1. Y₅Cu₄Ga (P4/mmm, tetragonal): GGA-PBEsol DOS within ~0.2 eV of E_F 0.612 states/eV per atom
2. MgTaAu₆ (P4/mmm, tetragonal), (100) in-plane biaxial strain of +2.4%: HSE DOS within ~0.2 eV of E_F 0.368 states/eV per atom, energy relative to the unstrained structure 0.177 meV/atom, mean in-plane stress σ_∥ (positive = tensile) 0.888 GPa
3. Ag₃In₅ (Pmmm, orthorhombic): vdW-DF3-opt2 DOS within ~0.2 eV of E_F 0.357 states/eV per atom
4. Ti₂NiAl₃ (R-3m, rhombohedral): GGA-PBEsol DOS within ~0.2 eV of E_F 1.067 states/eV per atom, shear modulus (VRH average) 96.63 GPa, Hill-averaged Young's modulus 234.7 GPa, elastic stiffness coefficient c11 264.4 GPa, elastic stiffness coefficient c12 57.92 GPa, elastic stiffness coefficient c13 79.50 GPa